crystal	space group	system	observed	method	remark	result
HgTe	F-43m	at 1 GPa	HgTe (cubic, F-43m) at ambient pressure: density 8120 kg/m³; HgTe (zincblende, F-43m) at ambient pressure: a = 6.43 Å (298 K)	DFT (PBE)	-	unit-cell edge length a 6.585 angstrom; ρ 7.634 g/cm³; avg. NN distance r$_{NN}$ 2.851 angstrom; shortest Hg–neighbor distance in the first coordination shell 2.851 angstrom; distance from Hg to its farthest first-shell neighbor 2.851 angstrom; relative change in volume ΔV/V$_{0}$ -2.648 %
La$_{2}$Ni$_{2}$In	P4/mbm	+1.5% shear deformation between [110] and [001]	-	MACE-MPA-0 (machine-learned potential)	-	strain energy E$_{s}$ 0.554 meV per atom; shearing stress (τ) 0.519 GPa
Sr4Cl5F3	P-43m	-	-	r2SCAN meta-GGA	-	formation energy from the elements -3.20 eV atom⁻¹
orthorhombic tridymite (SiO$_{2}$)	C222$_{1}$	uniaxial ε_[010] = +4.5%, ε$_{⊥}$ = 0	-	revPBE+D3(BJ)	doubtful	m$_{h}$* (harmonic average over directions) 2.774 m_0
MoAl$_{2}$	P4/mmm	(001) biaxial strain, ε = -0.75%	-	DFT (PBE)	without LO-TO splitting	maximum zone-center phonon frequency (no LO-TO splitting) 380 cm^-1
TiWTe$_{8}$	P422	-	-	DFT (PBE)	-	formation energy from the elements -0.19 eV atom⁻¹
InGaZnO$_{4}$	R3m	(0001) biaxial strain, ε = +2%	unstrained InGaZnO4 (amorphous): electron mass 0.34 m_e	DFT (PBEsol)	-	average electron effective mass 0.18 m_0
Pb$_{3}$GeSe$_{4}$	P4/mmm	-	-	DFT (PBEsol)	-	formation energy from the elements -0.42 eV atom⁻¹